- 4H-CSi (#186), vacancy–As complex (V_Si–As_Si): HSE06 (remark: As_Si–v_Si can rearrange into a lower defect) magnetic moment (q = -2) 1 Bohr magnetons, magnetic moment (q = -3) 0 Bohr magnetons
- AlN, S–Ca complex (S_N–Ca_Al): HSE06 magnetic moment (q = +2) 2 Bohr magnetons, magnetic moment (q = +1) 1 Bohr magnetons, magnetic moment (q = 0) 0 Bohr magnetons
- GaP, Te–Cd complex (Te_P–Cd_Ga): HSE06 magnetic moment (q = 0) 0 Bohr magnetons
- baddeleyite-type HfO₂, Lu–Lu complex (Lu_Hf–Lu_Hf): HSE06 (remark: the host may rearrange around Lu_Hf–Lu_Hf(+1); a lower state of Lu_Hf–Lu_Hf(+1) may be missing) magnetic moment (q = +1) 1 Bohr magnetons
- bixbyite In2O3 (Ia-3), Ga on In's site next to Zn on In's site: HSE06 magnetic moment (q = 0) 1 Bohr magnetons, magnetic moment (q = -1) 0 Bohr magnetons
- α-quartz O₂Si (#154), K–Hf complex (Kᵢ–Hf_Si): HSE06 (remark: the host may rearrange around Hf_Si–K_i(-1)) magnetic moment (q = -1) 0 Bohr magnetons
- monoclinic ZrO2 (P21/c), Sc on Zr's site next to interstitial F: HSE06 (remark: Sc_Zr–F_i can rearrange into a lower defect) magnetic moment (q = -2) 0 Bohr magnetons
- α-Al₂O₃ (#167), N–C complex (N_O–C_Al): HSE06 (remark: C_Al–N_O(-6) can rearrange into a lower defect; C_Al–N_O(-6) has rearranged away from the named sites; some electrons of C_Al–N_O(-6) may be the host's own; C_Al–N_O(-6) may not be converged; the host may rearrange around C_Al–N_O(-6)) magnetic moment (q = -6) 0 Bohr magnetons
- OZn, Zn–Cu complex (Znᵢ–Cu_Zn): HSE06 (remark: Cu_Zn–Zn_i(+2) has rearranged away from the named sites) magnetic moment (q = +2) 1 Bohr magnetons
- HfO₄Zr (#7), W–Sc complex (W_Hf–Sc_Hf), chemically ordered alloy: HSE06 (remark: some electrons of Sc_Hf–W_Hf(-5) may be the host's own) magnetic moment (q = -5) 0 Bohr magnetons
- GaN, vacancy–Ca complex (V_N–Ca_Ga): HSE06 magnetic moment (q = +2) 0 Bohr magnetons, magnetic moment (q = +1) 1 Bohr magnetons, magnetic moment (q = 0) 0 Bohr magnetons
- zinc-blende GeSi (#216), O–vacancy complex (Oᵢ–V_Si), chemically ordered alloy: HSE06 (remark: v_Si–O_i(-1) can rearrange into a lower defect) magnetic moment (q = -1) 1 Bohr magnetons
- hexagonal BN, N–B complex (N_B–B_N): HSE06 magnetic moment (q = +1) 1 Bohr magnetons, magnetic moment (q = 0) 0 Bohr magnetons, magnetic moment (q = -2) 0 Bohr magnetons
- cubic O₃Y₂, vacancy–Ge complex (V_Y–Ge_Y): HSE06 (remark: Ge_Y–v_Y(-4) may not be converged) magnetic moment (q = -4) 0 Bohr magnetons
- Cu2O (Pn-3m), interstitial H next to interstitial H: HSE06 (remark: the host may rearrange around H_i–H_i(-2)) magnetic moment (q = -2) 0 Bohr magnetons
- InP, vacancy–N complex (V_In–N_P): HSE06 (remark: N_P–v_In(+3) can rearrange into a lower defect; the host may rearrange around N_P–v_In(+3); N_P–v_In can rearrange into a lower defect) magnetic moment (q = +3) 0 Bohr magnetons